Simulation summary

At the PBE level, a sheet of Nb3S5Te (remark: doubtful) shows a work function φ of 5.5 eV.